Simulation summary

r²SCAN on HSE06 geometries predicts that substitutional lanthanum on the hafnium site paired with substitutional tantalum on the hafnium site in monoclinic HfO2 in P21/c, #14 (charge -1, spin 1/2, about C1 symmetry, nucleus: O with 1 Ta at 2.04 Å and 2 Hf at 2.08 to 2.13 Å, 2.04 Å from the atom with the most spin) (remark: the sign means little, as η is near 1) has a quadrupole coupling eQVzz/h of ¹⁷O of -1.61 MHz.
hybrid DFT (HSE06) gives a single Si vacancy in the near-interface region of Si3N4 on (111)-oriented Si (0.7 Å deep in the Si from interface 1, site with 1 N and 3 Si bonds) (remark: one site in one model; a nearby site is lower; a lower state of another sort isn't counted; the defect moves or rebonds away from this site; includes a wider rearrangement of the stack; this method missed its lab check; includes rebonding) a vertical level above valence band of Si (charge +1 to 0) of 1.22 eV, a relaxation energy after the vertical transition (charge +1 to 0) of 0.72 eV and a mass-weighted displacement ΔQ between the charge states (+1/0) of 11.4 amu^½ Å.
RPBE-D3//r²SCAN+rVV10 predicts that NF3 on hydroxyl-covered β-Ga2O3(010), terminal OH density 5.8 nm⁻², bridging OH density 5.8 nm⁻² (0.73 intact molecules per nm²) (remark: not checked against measurements; at best metastable, as a reacted form is lower in r2SCAN+rVV10) has an adsorption energy (negative if bound) of -0.15 eV.
DFT (r2SCAN) predicts that Re on Ta's site in Ta3N5 in Cmcm (on the 8f site with 6 N neighbours at a mean 2.09 Å) (remark: the spin is unsure) has a unpaired electrons (charge +2) of 0.0, a unpaired electrons (charge +1) of 1, a unpaired electrons (charge 0) of 2, a local moment on the Re atom (charge +1, in its PAW sphere) of 0.71 μB and a local moment on the Re atom (charge 0, in its PAW sphere) of 1.37 μB.
r²SCAN+rVV10 predicts that the band of the symmetric Mo-O stretch of O bonded to C and two Mo (mixed with the skeletal bend at O bonded to C and two Mo; one mode per cell) at the reacting site after the step OMe* → H2C=O* + H* (earlier: OMe is adsorbed alone) on uncovered (110) face of molybdenum (cell area 1.1 nm²) (remark: such values missed their lab check in r2SCAN+rVV10; the product may have lower forms) has a harmonic wavenumber of 482 cm-1 and a harmonic wavenumber with D in place of H of 473 cm-1.
DD-RSH-CAM predicts that substitutional barium on the lithium site in LiNbO3-type LiTaO3 (remark: this method missed its lab check on levels) has a zero phonon line (hole capture at charge 0) of 5.91 eV, a relaxation energy (hole capture at charge 0) of 0.81 eV, a mean phonon energy (hole capture at charge 0) of 89 meV, a lower bound on the Huang Rhys factor (hole capture at charge 0) of 9.1, a classical barrier to nonradiative capture (hole capture at charge 0) of 8.01 eV and an emission peak if radiative (hole capture at charge 0) of 5.10 eV.
r²SCAN+rVV10 predicts that the reaction O-H* + SiH(NMe2)3 → O-SiH(NMe2)2* + HNMe2 (first ligand exchange) on OH-terminated amorphous SiO2 (4.1 OH/nm²) (1.45 nm² surface cell) (remark: this method missed its lab check on barriers; a higher saddle may lie on the way; a lower path may exist; one patch of a glass that a learned potential made; the saddle covers only a later part of the step; the saddle covers only part of the step) has a reverse barrier (from the adsorbed products) of 0.58 eV.
HISS predicts that substitutional titanium on the zirconium site in m-ZrO2 (net spin moment: 1 μB for charge +1, 0 μB for charge 0) (remark: the same atoms are lower as another defect; from an extrapolated curve; such barriers missed their lab check, and real ones can be far lower) has a Marcus capture barrier (electron capture at charge +1) of 2.29 eV.